Compound & Space group & Method & Shear modulus [GPa] & Young's modulus [GPa] \\
\hline
Li2MgZnP2 & I-42d & r²SCAN+rVV10 & 51 & 120 \\
Y17Zr20N40 & R-3m & r2SCAN & 106 & 264 \\